Calculated properties

PET-OMAD-S+D3(BJ) (machine-learned potential) run on trigonal CdCl6InRb (P312, no. 149) finished: atomic volume = 29.1 Å³/atom